Crystal & Space group & System & Method & Remark & Result \\
\hline
Ru substituting for Al at the (211) twin boundary of θ-CuAl$_2$ & - & segregant areal density 1.36 nm^-2 & r2SCAN & may include another fault beside the boundary & minimum Ru-Al internuclear distance 2.49 Å; minimum Ru-Cu internuclear distance 2.74 Å; Bader charge of the Ru solute -2.53 e; GB expansion along the plane normal, referenced to the clean GB -0.02 Å \\
Ru$_{54}$Si$_{36}$O$_{10}$ in the amorphous state & - & melt-and-quench method & PBEsol & its elements have begun to separate, so it may depend on the cell's size; a learned potential made the glass & typical spacing between each oxygen atom and the closest other oxygen atom 2.51 Å; typical distance from O to its nearest Si neighbor 1.67 Å; typical distance from O to its nearest Ru neighbor 2.77 Å; typical spacing between each silicon atom and the closest other silicon atom 2.74 Å; typical distance from Si to its nearest Ru neighbor 2.35 Å; typical spacing between each ruthenium atom and the closest other ruthenium atom 2.60 Å \\
gas-phase protolysis Mo((CH3)3CN)2(N(CH3)2)2 + CH3CH(CH3)OH → Mo(CH3CH(CH3)O)((CH3)3CN)2(N(CH3)2) + HN(CH3)2 & - & - & r2SCAN-D4//ωB97X-D3(BJ) & the same calculation in ωB97M-V missed its lab check on activation energies & enthalpy of the singlet transition state relative to the separated reactants at 298 K -2.1 kJ mol⁻¹ \\
N vacancy decorated with 2 H atoms in the interfacial region of Si$_3$N$_4$ on the polar faces of Al$_{0.25}$Ga$_{0.75}$N & - & 1.2 Å on the a-Si$_3$N$_4$ side of interface 1, Al$_{0.25}$Ga$_{0.75}$N(0001) metal face & r2SCAN & one site in one model; not checked against measurements & passivation reaction energy E$_r$ (products minus reactants) using H$_2$ molecules as the reference, with the Fermi level halfway between the Al$_{0.25}$Ga$_{0.75}$N band edges -0.82 eV \\
O vacancy holding one H in amorphous Sn-Zn oxide (Sn:Zn = 1:2) & - & averaged over sites & HSE06 (relaxed in HSE06) & a learned potential made the glass; not checked against measurements; leaves out levels buried in the valence band, so may be too shallow; some of its traps are shallow in r2SCAN, and may ionise in a larger cell & filled Kohn-Sham defect level relative to the conduction band minimum, charge -1 -1.09 eV \\
bare Al(111) & - & C atom (in C5H7O2; bonded to H and 2 C) of the adsorbed product of the step Cu(acac)2 → Cu(acac)* + acac*, coverage 0.91 per nm² & PBEsol ΔSCF on r2SCAN+rVV10 geometries & not checked against measurements; the product may have lower forms & XPS chemical shift of C 1s vs. C bonded to 4 H in CH$_4$(g) (adsorbate-free surface work function added) -2.37 eV \\
indium gallium zinc oxide & P2/m, no. 10 & oxygen divacancy, Ga and Zn ordered in rows, charge +1, spin 1/2, on the O site with 3 In and 1 Zn at a mean 2.12 Å and the O site with 3 In and 1 Zn at a mean 2.12 Å, about C2h symmetry, nucleus: Zn with 4 O at 1.93 to 2.17 Å, 3.75 Å from the atom with the most spin, mean of 2 alike & DD-PBE0 on HSE06 geometries & this charge is never the stable one & ⁶⁷Zn electric quadrupole coupling e²qQ/h 31.6 MHz; spin density integrated over the atom's Voronoi cell 0.074 electrons \\
Si–N bond rupture upon H$_3$PO$_4$ attack on the silicon nitride model compound SiF$_3$-N(SiH$_3$)$_2$ in aqueous media & - & 2 extra explicit H2O, [etchant] = 1 M, associative pathway & LC-ωPBE-D3(BJ)/SMD//B3LYP-D4 & this method missed its lab check & G(TS4) − G(separated reactants) for Si–O bond formation at 25 °C 35.5 kJ mol⁻¹; free energy ΔG of the fourth reaction intermediate referenced to infinitely separated reactants (adduct, 25 °C) -8.4 kJ mol⁻¹; G$_{rel}$ (TS5, H transfer, 25 °C, zero at separated reactants) -8.9 kJ mol⁻¹; ΔG of the fifth intermediate (adduct) vs. separated reactants at 25 °C -11.6 kJ mol⁻¹; Gibbs energy of the sixth transition state relative to the separated reactants (Si-N breaks and H transfer, 25 °C) 15.6 kJ/mol; free energy of the product complex with respect to the isolated reactants at 25 °C -22.2 kJ mol⁻¹ \\